Calculated properties

| Crystal | Space group | Functional | Result |
|---|---|---|---|
| rhombohedral RbAgF<sub>6</sub> | R-3 | DD-r2SCANH with spin-orbit coupling | calculated band gap 5.92 eV |
| CsPdTlP2 | Cmcm | r2SCAN+rVV10 | density 6.14 g/cm³; energy above competing phases 69 meV/atom; cohesive energy 3.35 eV/atom |
| trigonal Co<sub>2</sub>AsO<sub>6</sub> | P312 | r2SCAN | volume 9.2 Å³ per atom |
| orthorhombic H<sub>2</sub>B<sub>2</sub>P<sub>2</sub>O<sub>7</sub> | P2<sub>1</sub>2<sub>1</sub>2 | HSE06 | calculated band gap 8.25 eV |